DFT results

Q: What does LDA give for Ga2ZnSc in P4/mmm, tetragonal?
A: The total magnetic moment per atom is 0.00 μB/atom.

Q: What does r2SCAN+rVV10 give for the (211) surface plane of tetragonal Pb2CsCl5?
A: The surface formation energy is 0.34 J/m².

Task: estimate the HSE06, as a correction to r2SCAN result for the (110) surface plane of W2BiAgO8 in C2/m, monoclinic (remark: about 1.0 eV less on a face of like energy).
Answer: HSE06 electron affinity 3.41 eV and HSE06 depth of the valence band maximum below the vacuum level 7.38 eV

Task: estimate the r²SCAN result for LaSBr in Pbca, orthorhombic.
Answer: G 20 GPa and Young's modulus of elasticity 52 GPa

Task: estimate the r2SCANh result for PtMg16Sr7P16 in Cm, monoclinic.
Answer: theoretical Eg 0.40 eV

Task: estimate the PBEsol result for GaFe3Si2 in P-3m1, trigonal.
Answer: theoretical Eg 0.00 eV

Task: estimate the HSE06 result for Al4CdBaO8 in P-31m, trigonal.
Answer: theoretical Eg 5.38 eV

Q: What does r²SCAN give for MoLaO5 in P21/c, monoclinic?
A: The bulk elastic modulus is 47 GPa.

Q: What does r²SCAN give for MoIr3 in Pm-3m?
A: The mass density is 19.36 g/cm³, the energy relative to the most stable decomposition products is 71 meV atom⁻¹, the cohesive energy is 7.02 eV per atom and the density of states at the Fermi energy is 0.65 per eV per atom.

Task: estimate the SCAN result for CdHg2Te2S in Cmc21, orthorhombic.
Answer: E_form -0.30 eV per atom

Q: What does r²SCAN give for Al2CoTa3C in Fd-3m, cubic?
A: The G is 168 GPa and the Young's modulus of elasticity is 406 GPa.

Q: What does r²SCAN give for the (010) surface plane of Sc2SiAs in Cmcm, orthorhombic?
A: The work function Φ is 4.33 eV.

Task: estimate the r2SCAN+rVV10 result for K2ZnGeTe4 in I-42m.
Answer: volume per atom 31.4 Å³/atom

Task: estimate the band alignment in G0W0 (on r2SCAN's bands) result for the (111) surface plane of AcH3 in Fm-3m, cubic (atoms: as cut, against: InP).
Answer: E_vac − E_VBM at the G0W0 level 4.69 eV, G0W0 electron affinity 2.87 eV, conduction-band discontinuity ΔEC with respect to InP (one-shot GW) 1.66 eV, one-shot GW hole barrier ΔEv from InP -1.29 eV and G0W0 barrier min(Φe, Φh) for injection from InP -1.29 eV

Q: What does HSE06 give for CuAs in P63/mmc, hexagonal?
A: The theoretical Eg is 0.00 eV.

Task: estimate the r²SCAN result for ε-SnAg3.
Answer: total magnetic moment per atom 0.00 μB/atom

Task: estimate the r²SCAN result for a dilute Nb solute in Hf4ZrN5 in I4/m.
Answer: solution energy of Nb -0.88 eV, enthalpy of dissolution per Nb atom at saturation 0.03 eV and volume change per Nb solute atom -2.3 Å^3

Q: What does r2SCAN+D4 give for Dy3NSe3 in Pnma, orthorhombic?
A: The G is 34 GPa and the Young's modulus of elasticity is 88 GPa.

Q: What does r²SCAN give for Rh2Y2Si in C2/c, monoclinic?
A: The E_form is -0.99 eV per atom.

Task: estimate the r2SCAN+D4 result for Te2SeO7 in Pmn21, orthorhombic.
Answer: bulk elastic modulus 33 GPa

Task: estimate the r2SCAN+rVV10 result for the (100) surface plane of BaCsI3 in Pnma, orthorhombic.
Answer: surface formation energy 0.21 J/m²

Q: What does r²SCAN give for AlDyO3 perovskite?
A: The elongation of the equilibrium morphology is 1.067, the flatness of the Wulff construction is 1.02, the percentage of total facet area from the dominant form in the equilibrium morphology is 52 %, the average surface energy of the equilibrium crystal shape is 1.75 J/m², the formation energy ΔEf for a 5 nm crystallite is -3.529 eV per atom and the particle sphericity from the Wulff construction is 0.94.

Q: What does r²SCAN give for Mn7Zr6 in C2/m, monoclinic?
A: The E_form is -0.10 eV per atom.

Task: estimate the r2SCAN+rVV10 result for AuHoS2 in P3m1, trigonal.
Answer: E_form -1.37 eV per atom